Computed values

rVV10 run on Sb4Se3 (Pnma), at 1 GPa (remark: without LO-TO splitting) finished: highest optical phonon frequency at Γ = 191 cm⁻¹